- YLuGe2O7 (C2), neutral O vacancy (site 2 of 4), calculated in a cell of 33 atoms: DD-RSH-CAM calculated maximum bandgap in the neighbourhood of the Fermi energy 5.928 eV, calculated highest occupied to lowest unoccupied eigenvalue gap 5.928 eV